Simulation summary

Within r2SCAN+rVV10 with HSE06 band edges, a MoSi2(110)/La2O2Te(103) stack, lattice match 4 (remark: this method failed a lab check: a barrier's change between two metals on one substrate) is found to have a Schottky barrier height for electrons of 1.27 eV and a Schottky barrier height for holes of 1.34 eV.
Fm-3m Ag(111) on Pnma SrCO3(100) was studied in r2SCAN+rVV10 with HSE06 band edges (remark: this method failed a lab check: a barrier's change between two metals on one substrate), where its Schottky barrier height for electrons equals 2.97 eV and its Schottky barrier height for holes equals 3.43 eV.
a LaRh2(110)/HfGeTe4(010) stack was studied in r2SCAN+rVV10 with HSE06 band edges (remark: this method failed a lab check: a barrier's change between two metals on one substrate), where its Schottky barrier height for electrons equals 0.238 eV and its Schottky barrier height for holes equals 0.414 eV.
Within r2SCAN+rVV10 with HSE06 band edges, Mo(111)/1L TiS3 (remark: the sheet didn't stay whole; this method failed a lab check: a barrier's change between two contacts, against spectra) is found to have a Schottky barrier height for electrons of 0.0604 eV and a Schottky barrier height for holes of 1.05 eV.
Within r2SCAN+rVV10 with HSE06 band edges, Cmcm ScGe(001) on F-43m AlSb(110), fit 2 (remark: this method failed a lab check: a barrier's change between two metals on one substrate) is found to have a Schottky barrier height for electrons of 0.873 eV and a Schottky barrier height for holes of 0.681 eV.
Within r2SCAN+rVV10 with HSE06 band edges, a HoTl(110)/BaWO4(101) stack (remark: this method failed a lab check: a barrier's change between two metals on one substrate; 4f levels left out) is found to have a Schottky barrier height for electrons of 0.832 eV and a Schottky barrier height for holes of 5.38 eV.
I4/mcm V5Si3(110) on Fm-3m CaO(100), fit 2 was studied in r2SCAN+rVV10 with HSE06 band edges (remark: this method failed a lab check: a barrier's change between two metals on one substrate), where its Schottky barrier height for electrons equals 1.20 eV and its Schottky barrier height for holes equals 4.11 eV.
Pm-3m LaZn(111) on P-4m2 CdZnTe2(001) [zincblende (100)], fit 4 was studied in r2SCAN+rVV10 with HSE06 band edges (remark: this method failed a lab check: a barrier's change between two metals on one substrate), where its Schottky barrier height for electrons equals 0.00727 eV and its Schottky barrier height for holes equals 1.52 eV.